Calculated properties

a-Al2O3 (7.2 OH/nm²), reaction [C8H17S]* + MoO2Cl2 → Cl* + [C8H17S]MoO2Cl at a full inhibitor layer of 1-octanethiol (bound by OctSH + OH* → C8H17S* + H2O; 4.5 per nm²), less one molecule per cell,, cell footprint 1.11 nm², gas pressure set to 10 Pa by transition-state theory on rev-vdW-DF2//r2SCAN+rVV10 (remark: not checked against measurements; from a constrained structure, not a true saddle; one patch of a glass that a learned potential made; the slab has a lower form; the true top may be higher; with estimated vibrations) => E_a(from adsorbed state, 400 °C) in the Arrhenius rate law 0.49 eV, log10[k(400 °C)/s⁻¹] for the adsorbed precursor state reacting 9.5, lg(k_rev/s⁻¹), T = 400 °C 9.9, lg of the reactive collision probability at the surface at 400 °C -3.5
hcp cobalt [P63/mmc], substitutional Rh impurity by RPBE (remark: this method missed its lab check) => relaxation volume 4.5 Å^3, biaxial strain coefficient of the formation energy, (001) plane, tensile strain positive -87 meV/%, slope of defect formation energy vs. axial tensile strain, uniaxial stress in the [100] direction -25 meV/%
aminated (001) surface of monoclinic HfO2 with 3.8 bridging NH2 and 3.8 bridging OH groups per nm², Cl atom (in Cl3Hf; bonded to Hf, and to Hf of the surface; accepting an H bond from N) of the adsorbed product of the step N-H* + HfCl4 → N-HfCl3* + HCl, adsorbed at a surface density of 0.95 × 10¹⁴ per cm² by r2SCAN ΔSCF on r2SCAN+rVV10 geometries (remark: its lab check passed, but had no case like this; the surface is metastable, as it has a lower form; the product may have lower forms) => Cl 2p3/2 core-electron binding energy (CEBE) from the adsorbate-free substrate's vacuum level on a scale anchored to one measured line 203.14 eV
the gas-phase dissociation IrOF4 → IrOF3 + F by B2GP-PLYP-D3(BJ)//ωB97X-D3(BJ) (remark: not checked against measurements) => 0 K bond dissociation energy 2.43 eV
the aqueous equilibrium [Co(C2H4NO2)(H2O)4]⁺ ⇌ [Co(C2H4NO2)(OH)(H2O)3] + H⁺, ligand, in any protonation state: glycinate by ωB97M-V/SMD//B3LYP-D4 with no outer waters and a literature proton hydration energy (remark: this method missed its lab check; the method's mean absolute error on like measurements is 4.1 log units) => −log K_a at 25 °C 10.2, Δ_rG° at 25 °C 58.3 kJ mol⁻¹
reaction Ti(CH3)Cl3(g) + 9/2 [Al(CH3)2Cl]2(g) → Al3Ti(s) + 6 Al(CH3)Cl2(g) + 13 CH3(g) by ωB97M(2) with measured sublimation enthalpies and rev-vdW-DF2's formation energy of the solid (remark: the same calculation in ωB97M-V missed its lab check) => reaction enthalpy at 298 K 27.59 eV
amorphous InGaZnO4 of low density (5.24 g/cm³), O atom (bonded to 1 In, 2 Ga and 1 Zn; 2.98 Å from the defect) at an O vacancy (charge +2; the missing O was bonded to 1 In and 2 Zn; nearest metals Zn at 2.2 Å, In at 2.4 Å, Zn at 3.0 Å, Ga at 3.1 Å and Ga at 3.2 Å) by r2SCAN (remark: not checked against measurements; a learned potential made the glass; without the cell's charged background, about 0.2 eV higher per unit of positive charge; with the core hole its sign may differ) => O 1s XPS binding energy shift (initial-state approximation) referenced to the mean of all O sites in the defect-free film 1.07 eV, ΔE_B(O 1s, initial state) with respect to the same site in the defect-free cell 0.20 eV
a-SiO2 (4.1 OH/nm²), reaction O-[C4H12NSi]* + HfCpCl3 → O-Hf(C5H5)Cl2* + [C4H12NSi]Cl (HfCpCl3 = trichloro(cyclopentadienyl)hafnium) at a full inhibitor layer of bis(dimethylamino)dimethylsilane (bound by SiMe2(NMe2)2 + H* → SiC4H12N* + C2H7N; 2.1 per nm²), in-plane cell area 1.45 nm² by r2SCAN+rVV10 (remark: one patch of a glass that a learned potential made; the slab has a lower form) => Bader charge on the reacting O atom in the transition state -1.59 e, Bader charge on the reacting Si atom in the transition state 2.98 e, Bader charge on the reacting Hf atom in the transition state 2.43 e, Bader charge on the reacting Cl atom in the transition state -0.70 e
cod adsorbed on Si-terminated PtSi(011) (axes b < a < c), cod: 1,5-cyclooctadiene by RPBE//rev-vdW-DF2 (remark: the same calculation in rev-vdW-DF2 missed its lab check) => adsorption energy ΔE_ads (exothermic negative) -1.00 eV, formation energy referenced to gas-phase CH4 and H2 8.29 eV
gaseous GaCl3(CO) by PBE0-D3(BJ) => dipole moment 2.79 D, orbital energy of the HOMO -9.13 eV, calculated H-L gap 6.61 eV, ZPE correction to the electronic energy 28.4 kJ mol⁻¹, S°(298 K) 393 J/(mol K), harmonic frequency of the strongest IR band 445 cm-1
the reaction CH3N(CH2)CH3* → CH3N(CH)CH3* + H* on Ir(111) by r2SCAN+rVV10//rev-vdW-DF2 (remark: not checked against measurements) => reaction energy with each species adsorbed separately -0.34 eV
pristine p(2×2)-reconstructed Si(100) with buckled dimers, C atom (in CH3; bonded to 3 H, and to Si of the surface) of reacted AlMeCl2 (split into AlCl2 (on Si) and CH3 (on Si)), adsorbed at a surface density of 0.85 × 10¹⁴ per cm² by r2SCAN ΔSCF on r2SCAN+rVV10 geometries (remark: not checked against measurements; other products may be lower) => core-level C 1s binding-energy shift (relative to C bonded to 3 H and Al in gaseous AlMeCl2) -1.52 eV, initial-state part of the C 1s shift (relative to C bonded to 3 H and Al in gaseous AlMeCl2) 0.46 eV, final-state (screening) part of the C 1s shift (relative to C bonded to 3 H and Al in gaseous AlMeCl2) -1.98 eV
the gas-phase reaction Mg(NEtMe)2 → MgH(NEtMe) + MeN=CHMe by ωB97M(2)//PBE0-D3(BJ) (remark: not checked against measurements) => ΔH^‡(298 K), single step 121.8 kJ mol⁻¹
gas-phase reaction Zn(N(CH3)2)(C2H5) → ZnH(N(CH3)2) + C2H4 by optB88-vdW//PBE0-D3(BJ) (remark: not checked against measurements) => ΔH_rxn at 298 K 94.2 kJ mol⁻¹
a 7-layer stack of MoSe2 in AbA BcB CaC AbA BcB CaC AbA stacking, sites lettered from the bottom, anions in capitals by r2SCAN+rVV10 (remark: not checked against measurements) => layer 4 contribution to the CBM (layers counted from the bottom) 10 %, layer 5 contribution to the CBM (layers counted from the bottom) 2 %, layer 6 contribution to the CBM (layers counted from the bottom) 0.00 %, layer 7 contribution to the CBM (layers counted from the bottom) 0.00 %
a-TiO2 (4.1 OH/nm²), butylphosphonic acid adsorbed, cell footprint 1.46 nm², gas pressure set to 10 Pa by transition-state theory on r2SCAN+rVV10 (remark: not checked against measurements; one patch of a glass that a learned potential made) => log10(θ) at adsorption-desorption equilibrium for the intact molecule, 250 °C, reactions ignored 0.0
bare TiN(100), reaction ethanedithiol → C2H5S2* + H* (by S-H scission, with the H going to the surface's N; ethanedithiol = 1,2-ethanedithiol), 1.16 nm² cell, gas at 10 Pa by transition-state theory on optB88-vdW//r2SCAN+rVV10 (remark: r2SCAN+rVV10 missed its lab check on sticking probabilities; its electronic state is in doubt) => log10[k(250 °C)/s⁻¹] for the adsorbed precursor state reacting 11.1
gas-phase reaction In(CF3)3 → In(CF3)2 + CF3 by a collision-limit estimate on r2SCAN-D4//PBE0-D3(BJ) (remark: not checked against measurements) => log10 k_∞ (s⁻¹), upper bound, 200 °C -4.6, log10 k_∞ (s⁻¹), upper bound, 300 °C -0.5, log10 k_∞ (s⁻¹), upper bound, 400 °C 2.3
second intermediate in the aqueous cleavage of the Si-Si bond of Si(OH)3-SiH3 (a cluster model of silicon) by HO2⁻ (keeping its O-O bond), 3 further explicit waters, etchant at 1 mol/L, associative path; at this point: with the bond broken and a new group on the center by B3LYP-D4/C-PCM => length of the Si–Si bond to the leaving group 4.134 Å
dissociative ionization of gaseous TaOCl3 into TaOCl2 + Cl⁺ + 2 e⁻ by electron impact by r2SCAN-D4//ωB97X-D3(BJ) (remark: not checked against measurements) => 0 K thermochemical limit for the reaction 17.96 eV
polar o-phase of ZrO2 (Pca2₁), monodomain (001) film at a biaxial strain of 0%, Voigt axes set with 1 on the long axis and 3 on the polarization vector counted from the fluorite structure by PBEsol (remark: not checked against measurements) => elastic modulus C44 82 GPa, elastic modulus C55 85 GPa, elastic modulus C66 121 GPa
non-crystalline In2O3, In atom (bonded to 5 O; 3.15 Å from the defect) at an O vacancy holding one H (charge +1; as H on metal; the missing O was bonded to 3 In; nearest metals In at 2.1 Å, In at 2.3 Å, In at 3.1 Å, In at 3.7 Å and In at 3.9 Å) by HSE06 on r2SCAN geometries (remark: such values missed their lab check, which had only other elements; a learned potential made the glass; includes a lasting rearrangement of the glass) => C_Q(¹¹⁵In) 347 MHz
clean C54-TiSi2(001) relative to a-SiO2 with a surface coverage of 4.1 OH nm⁻², initial uptake of bis(tert-butylimido)bis(dimethylamido)molybdenum with no inhibitor, precursor pressure of 10 Pa by transition-state theory on optB88-vdW//r2SCAN+rVV10 (no better than guessing on published processes) (remark: r2SCAN+rVV10 missed its lab check on sticking probabilities; first steps on ideal surfaces, not a film's selectivity; one patch of a glass that a learned potential made; the slab has a lower form; this approach missed its lab check on selectivity; uptake on SiO2 may be too high; uptake on TiSi2(001) may be too high) => orders of magnitude in uptake-rate ratio, TiSi2(001) over SiO2, at 150 °C 0.0, orders of magnitude in uptake-rate ratio, TiSi2(001) over SiO2, at 250 °C 0.0, orders of magnitude in uptake-rate ratio, TiSi2(001) over SiO2, at 350 °C 0.0
orthorhombic AuSn2 [Pbca], r2SCAN-optimized geometry with lattice parameters a < b < c by PBEsol => areal ballistic conductance for transport normal to the (111) plane 0.330 ×10¹⁵ S/m²